{"formula": "MgScCu3Ag", "sg": "R3m", "xc": "HSE06 hybrid DFT", "volume [Å³ per atom]": 16.0}
{"formula": "Sc6SiGeC2", "sg": "Fm-3m", "xc": "HSE06 hybrid DFT", "longitudinal wave velocity of the polycrystalline aggregate [km/s]": 8.015, "polycrystalline shear wave velocity [km/s]": 5.040, "Debye temperature from elastic wave velocities [K]": 639.4}